Sc on the Hf site next to Ta on the Hf site (Sc(Hf)–Ta(Hf)) in ordered Hf₀.₅Zr₀.₅O₂ (Pc, #7) (polar orthorhombic phase, Hf and Zr in alternate (001) planes, charge +1, spin 1/2, about C1 symmetry, nucleus: Sc with 7 O at 2.11 to 2.42 Å, part of the defect, 2.16 Å from the atom with the most spin) was studied in HSE06 (remark: not checked against measurements), where its quadrupole coupling eQVzz/h of ⁴⁵Sc equals -12.9 MHz and its field-gradient asymmetry η equals 0.74. Sc on Hf's site next to Si on Hf's site in monoclinic HfO2 (P21/c) (charge 0, spin 1/2, about C1 symmetry, nucleus: Sc with 6 O at 2.05 to 2.27 Å, part of the defect, 3.04 Å from the atom with the most spin) was studied in HSE06 (remark: not checked against measurements; a lower, rearranged state exists), where its quadrupole coupling eQVzz/h of ⁴⁵Sc equals -34.0 MHz and its field-gradient asymmetry η equals 0.43.